formula & case & method & remark & result \\
\hline
gas-phase dissociative electron attachment e⁻ + SnMeF3 → SnMeF2 + F⁻ & - & B2GP-PLYP-D3(BJ)//ωB97X-D3(BJ) & not checked against measurements & thermochemical threshold energy at 0 K 1.48 eV \\
gaseous PtH2 & name: platinum dihydride & ωB97M-V without VV10//ωB97X-D3(BJ) & not checked against measurements & mean static electronic polarizability 5.80 Å³ \\